Computed values

TASK run on rhombohedral ScInSe2(11-20) surface [R-3m, #166], film thickness 9.6 Å finished: VBM depth below vacuum = 4.11 eV